First-principles data

According to PBEsol, BaSr₄Ta₄O₁₅ in P3m1 has a volume of 13.5 Å³ per atom.
At the r2SCAN level, RuPd₅Pt₃ in Imm2 (remark: doubtful: the cells may be in different spin or electronic states, so their differences needn't come from the stated change) shows a volume of 14.9 Å³ per atom.